formula	space group	method	result
Y5Pt2O12	C2/m	DFT-r2SCAN	μ_0M_s 0.046 T; DOS spin polarization at EF -91 %
Rb2BaLaF8	I-4m2	DFT-r2SCAN	μ_0M_s 0.049 T; DOS spin polarization at EF -100 %
ZrMnGe	P-62m	DFT-r2SCAN	μ_0M_s 0.65 T; DOS spin polarization at EF 1 %
Ag3TiF8	C222	DFT-r2SCAN	μ_0M_s 0.056 T; DOS spin polarization at EF -98 %
Ti4Fe3Cu	P4/mmm	DFT-r2SCAN	μ_0M_s 0.044 T; DOS spin polarization at EF -6 %
gamma2-Cr5Al8	-	DFT-r2SCAN	μ_0M_s 0.11 T; DOS spin polarization at EF -19 %
Ti2CrRh	P4/mmm	DFT-r2SCAN	μ_0M_s 0.17 T; DOS spin polarization at EF -59 %
NaYPuBr6	P-31c	r²SCAN+U	μ_0M_s 0.23 T
CoRh	Pmma	DFT-r2SCAN	μ_0M_s 1.36 T; DOS spin polarization at EF -47 %
YNi6Pd6	Immm	DFT-r2SCAN	μ_0M_s 0.35 T; DOS spin polarization at EF -74 %
LaMnO3	Pnma	r²SCAN+U	μ_0M_s 0.77 T; DOS spin polarization at EF 100 %
CoNi4Ir	P-1	DFT-r2SCAN	μ_0M_s 1.01 T; DOS spin polarization at EF -67 %
Mn2NiSi	I-4m2	DFT-r2SCAN	μ_0M_s 0.078 T; DOS spin polarization at EF -25 %
Sc5Zr	Cm	DFT-r2SCAN	μ_0M_s 0.20 T; DOS spin polarization at EF 11 %
LaAg2F6	C2/m	DFT-r2SCAN	μ_0M_s 0.087 T; DOS spin polarization at EF -100 %
Na3Tl2US6	C2/m	DFT-r2SCAN	μ_0M_s 0.039 T; DOS spin polarization at EF -16 %
Hf2Co2Pt	P4/mbm	DFT-r2SCAN	μ_0M_s 0.22 T; DOS spin polarization at EF 8 %
Ni5Pt	Amm2	DFT-r2SCAN	μ_0M_s 0.70 T; DOS spin polarization at EF -77 %
RbCuMn2Cl8	P-3	r²SCAN+U+rVV10	μ_0M_s 0.32 T
CuMnHfSe4	Imma	DFT-r2SCAN	μ_0M_s 0.30 T; DOS spin polarization at EF 96 %
CdCrPuO6	P-31c	r²SCAN+U	μ_0M_s 0.41 T
Rb2CuVBr6	P-3m1	r²SCAN+U+rVV10	μ_0M_s 0.082 T; DOS spin polarization at EF 97 %
Sr3Ce2NpN6	C2/m	DFT-r2SCAN	μ_0M_s 0.17 T; DOS spin polarization at EF 98 %
ZrTiPd	Amm2	DFT-r2SCAN	μ_0M_s 0.055 T; DOS spin polarization at EF -2 %